sapphire (aluminum oxide), defect pair of F substituting for O and Zn substituting for Al (F_O–Zn_Al), spin-1/2 center with charge +1 and roughly C1 symmetry / DD-PBE0 on HSE06 geometries / total net spin on aluminum atoms: -0.02 electrons / total net spin on fluorine atoms: 0.00 electrons / total net spin on oxygen atoms: 1.01 electrons / total net spin on zinc atoms: 0.02 electrons
w-aluminum nitride, defect pair of C substituting for N and Hf substituting for Al (C_N–Hf_Al), net charge -1, electron spin 1/2, roughly Cs local symmetry / HSE06 / total net spin on aluminum atoms: 0.40 electrons / total net spin on carbon atoms: 0.02 electrons / total net spin on hafnium atoms: 0.28 electrons / total net spin on nitrogen atoms: 0.30 electrons
β-gallium(III) oxide, defect pair of Al substituting for Ga and Mg substituting for Ga (Al_Ga–Mg_Ga), charge +1, spin 1, on the Ga site with 6 O at a mean 2.00 Å and the Ga site with 6 O at a mean 2.00 Å, about C1 symmetry / r2SCAN on HSE06 geometries / total net spin on aluminum atoms: -0.01 electrons / total net spin on gallium atoms: -0.03 electrons / total net spin on magnesium atoms: -0.01 electrons / total net spin on oxygen atoms: 2.05 electrons